First-principles data

Compound & Symmetry & Theory & Result \\
\hline
Si$_{2}$Sn & Fm$\bar{3}$m, cubic & optB86b-vdW & density of states within about 0.2 eV of the Fermi level 0.613 states/eV per atom; mean Fermi velocity 10.52 10⁵ m/s; energy relative to the C2/m structure 434.7 meV/atom \\
GeZnO2 & P4mm & rev-vdW-DF2 & density of states within about 0.4 eV of the Fermi level 0.116 states/eV per atom \\